Computed values

r²SCAN-D4//ωB97X-D3(BJ) run on gas-phase dissociation SiH2(OMe) → SiH(OMe) + H (remark: not checked against measurements) finished: bond strength (BDE, 0 K) = 2.55 eV
ωB97M-V//ωB97X-D3(BJ) run on gas-phase dissociation GeMe3(vinyl) → GeMe2(vinyl) + CH3 (remark: not checked against measurements) finished: bond strength (BDE, 0 K) = 3.39 eV
PBE0-D3(BJ)//ωB97X-D3(BJ) run on the gas-phase dissociation AcOnBu → CH3CH2CH2CHOC(O)CH3 + H, parent molecule: butyl acetate (remark: not checked against measurements) finished: bond strength (BDE, 0 K) = 3.95 eV
r²SCAN-D4//ωB97X-D3(BJ) run on gas-phase dissociation InMeCl2 → InMeCl + Cl (remark: not checked against measurements) finished: bond strength (BDE, 0 K) = 3.88 eV
r²SCAN-D4//ωB97X-D3(BJ) run on gas-phase dissociation iPr-fmd → (CH3)2CHNCHN + iPr, parent molecule: the neutral radical of the N,N'-diisopropylformamidinato ligand (remark: not checked against measurements) finished: bond strength (BDE, 0 K) = 2.97 eV
B2GP-PLYP-D3(BJ)//ωB97X-D3(BJ) run on SO(OH)2(g) dissociating to SO(OH)(g) and OH(g), parent molecule: sulfurous acid (remark: not checked against measurements) finished: bond strength (BDE, 0 K) = 3.02 eV
ωB97M-V//ωB97X-D3(BJ) run on Fe(PF3)2(g) dissociating to Fe(PF3)(g) and PF3(g) (remark: not checked against measurements; a ground state's spin is unsure) finished: bond strength (BDE, 0 K) = 1.06 eV
ωB97M-V//ωB97X-D3(BJ) run on gas-phase dissociation BMe2(OEt) → BMe2 + OEt (remark: not checked against measurements; a structure keeps a stray imaginary mode) finished: bond strength (BDE, 0 K) = 5.83 eV
r²SCAN-D4//ωB97X-D3(BJ) run on gas-phase dissociation Ru(MeCp)H → Ru(MeCp) + H (remark: not checked against measurements) finished: bond strength (BDE, 0 K) = 3.28 eV
CCSD(T)//ωB97X-D3(BJ) run on gas-phase dissociation SiCl2(OEt) → SiCl2 + OEt (remark: not checked against measurements; a structure keeps a stray imaginary mode) finished: bond strength (BDE, 0 K) = 3.06 eV
CCSD(T)//ωB97X-D3(BJ) run on gas-phase HfF2(NH2) fragmenting into HfF(NH2) and atomic fluorine (remark: not checked against measurements; the spin-orbit correction may lower a closed shell slightly too much) finished: bond strength (BDE, 0 K) = 6.60 eV
PBE0-D3(BJ)//ωB97X-D3(BJ) run on gas-phase NFCl2 fragmenting into NFCl and atomic chlorine (remark: not checked against measurements) finished: bond strength (BDE, 0 K) = 1.42 eV
CCSD(T)//ωB97X-D3(BJ) run on gas-phase dissociation HfCl(OMe) → Hf(OMe) + Cl (remark: not checked against measurements; the spin-orbit correction may lower a closed shell slightly too much) finished: bond strength (BDE, 0 K) = 5.23 eV
ωB97M-V//ωB97X-D3(BJ) run on gas-phase dissociation IrCp(CO)(NH3) → Ir(CO)(NH3) + Cp (remark: not checked against measurements) finished: bond strength (BDE, 0 K) = 2.93 eV
PBE0-D3(BJ)//ωB97X-D3(BJ) run on gas-phase dissociation SbHMe2 → SbHMe + CH3 (remark: not checked against measurements) finished: bond strength (BDE, 0 K) = 2.41 eV
B2GP-PLYP-D3(BJ)//ωB97X-D3(BJ) run on gas-phase dissociation InMe(NMe3) → InMe + NMe3 (remark: not checked against measurements) finished: bond strength (BDE, 0 K) = 0.52 eV
PBE0-D3(BJ)//ωB97X-D3(BJ) run on the gas-phase dissociation Si(NHSiMe3) → Si + NHSiMe3 (remark: not checked against measurements) finished: bond strength (BDE, 0 K) = 4.55 eV
B2GP-PLYP-D3(BJ)//ωB97X-D3(BJ) run on gas-phase dissociation Ta(SiMe3)Cl4 → Ta(SiMe3)Cl3 + Cl (remark: not checked against measurements) finished: bond strength (BDE, 0 K) = 4.01 eV
r²SCAN-D4//ωB97X-D3(BJ) run on loss of one V atom from V(SH) to give SH in the gas phase (remark: not checked against measurements; a ground state's spin is unsure) finished: bond strength (BDE, 0 K) = 3.81 eV
PBE0-D3(BJ)//ωB97X-D3(BJ) run on gas-phase dissociation Ir(MeCp)(cod) → Ir(cod) + MeCp, cod: 1,5-cyclooctadiene (remark: not checked against measurements) finished: bond strength (BDE, 0 K) = 4.91 eV
r²SCAN-D4//ωB97X-D3(BJ) run on gas-phase HfF3(NH3) fragmenting into HfF2(NH3) and atomic fluorine (remark: not checked against measurements; the spin-orbit correction may lower a closed shell slightly too much) finished: bond strength (BDE, 0 K) = 6.89 eV
ωB97M-V//ωB97X-D3(BJ) run on Mo(CO)2(PH3)(g) dissociating to Mo(CO)(PH3)(g) and CO(g) (remark: not checked against measurements; a ground state's spin is unsure) finished: bond strength (BDE, 0 K) = 2.34 eV
r²SCAN-D4//ωB97X-D3(BJ) run on gas-phase dissociation MgEtCl → MgCl + C2H5 (remark: not checked against measurements) finished: bond strength (BDE, 0 K) = 2.10 eV
r²SCAN-D4//ωB97X-D3(BJ) run on gas-phase dissociation HfCl2(OEt) → HfCl2 + OEt (remark: not checked against measurements; a structure keeps a stray imaginary mode) finished: bond strength (BDE, 0 K) = 5.30 eV
B2GP-PLYP-D3(BJ)//ωB97X-D3(BJ) run on the gas-phase dissociation iPr-amd → (CH3)2CHNC(CH3)N + iPr, parent molecule: the neutral radical of the N,N'-diisopropylacetamidinato ligand (remark: not checked against measurements) finished: bond strength (BDE, 0 K) = 3.09 eV
PBE0-D3(BJ)//ωB97X-D3(BJ) run on gas-phase CrO2Br fragmenting into CrOBr and atomic oxygen (remark: not checked against measurements; the double hybrid and the other functionals disagree) finished: bond strength (BDE, 0 K) = 4.22 eV
PBE0-D3(BJ)//ωB97X-D3(BJ) run on the gas-phase dissociation Ta(O)Me3 → Ta(O)Me2 + CH3 (remark: not checked against measurements) finished: bond strength (BDE, 0 K) = 3.43 eV
r²SCAN-D4//ωB97X-D3(BJ) run on gas-phase dissociation InMe2(CH2SiMe3) → InMe(CH2SiMe3) + CH3 (remark: not checked against measurements) finished: bond strength (BDE, 0 K) = 2.41 eV
ωB97M-V//ωB97X-D3(BJ) run on gas-phase dissociation Ru(EtCp)Me(CO) → Ru(EtCp)(CO) + CH3 (remark: not checked against measurements) finished: bond strength (BDE, 0 K) = 2.52 eV
B2GP-PLYP-D3(BJ)//ωB97X-D3(BJ) run on gas-phase IrOI fragmenting into IrI and atomic oxygen (remark: not checked against measurements; a ground state's spin is unsure) finished: bond strength (BDE, 0 K) = 5.08 eV
r²SCAN-D4//ωB97X-D3(BJ) run on gas-phase CH2Br2 fragmenting into CHBr2 and atomic hydrogen (remark: not checked against measurements) finished: bond strength (BDE, 0 K) = 3.89 eV
ωB97M-V//ωB97X-D3(BJ) run on gas-phase dissociation RuCp(SiH3)(CO)2 → RuCp(CO)2 + SiH3 (remark: not checked against measurements) finished: bond strength (BDE, 0 K) = 3.15 eV